TaMoSe3Te in P3m1 was studied in PBE+D3(BJ), where its electronic DOS g(E_F) equals 0.849 states/eV per atom.
Within MACE-MPA-0+D3(BJ) (machine-learned potential), CdPbO2 in P4mm is found to have a formation enthalpy of -1.06 eV per atom.
YW2CoO8 in P2 was studied in r2SCAN meta-GGA, where its maximum local spin moment equals 2.590 μ_B.
Ru2AsS in Pmm2 was studied in SevenNet-0 (machine-learned potential) (remark: doubtful: it relaxed to a cell whose proportions differ from the given one's by over 8%), where its volume equals 15.2 Å3/atom.
B2 TaMo was studied in GGA-PBE, where its unit-cell edge length a equals 3.230 angstrom, its theoretical density equals 13.65 g/cc, its mean NN distance equals 2.797 angstrom, its distance from tantalum to the closest atom in its first coordination shell equals 2.797 angstrom and its largest Ta–ligand distance in the first coordination shell equals 2.797 angstrom.
Mn2NiAu in P4/mmm was studied in PET-OMat-S (machine-learned potential), where its elastic constant C44 equals 77.96 GPa, its polycrystalline Poisson's ratio ν (Hill average) equals 0.357, its isotropic aggregate V_P equals 4.481 km/s, its aggregate shear-wave velocity V_S equals 2.112 km/s and its Debye temperature derived from elastic moduli equals 291.9 K.
Within PBE+U, Mg2CoZn2O5 in R-3m is found to have a formation enthalpy of -2.13 eV per atom.
CoFe in P-3m1 (under biaxial strain of -0.5% in the (10-10) plane) was studied in GGA-PBEsol (remark: doubtful), where its c-axis lattice parameter equals 7.820 angstrom, its theoretical density equals 9.387 g/cc, its mean NN distance equals 2.392 angstrom, its distance from cobalt to the closest atom in its first coordination shell equals 2.419 angstrom, its largest Co–ligand distance in the first coordination shell equals 2.454 angstrom and its ε_⊥ (normal to the (10-10) plane) equals 0.258 %. As measured, unstrained CoFe (phase not stated) has a density of 8.3 g/cm³ (Permendur, nominal 50% Co).
Within PBE+U, K3MnGe2O7 in C2/c is found to have a formation enthalpy of -2.08 eV per atom.
TaWCN in P3m1 was studied in GGA-PBEsol, where its DOS near E_F (about ±0.4 eV) equals 0.280 states/eV per atom.
Within PBE+D3(BJ), Sr2FeO2Br2 in I4/mmm is found to have a calculated band gap E_g of 0.00 eV.
SrInSi2 in P4/mmm (at 0.5 GPa) was studied in revPBE, where its DOS near E_F (about ±0.2 eV) equals 0.459 states/eV per atom.